Simulation summary

Compound; Space group; Functional; Energy of mixing from Nb4AsP3 and Ta4AsP3 in the Cm structure [meV/atom]
Ta2Nb2AsP3; Cm; r2SCAN; -0.887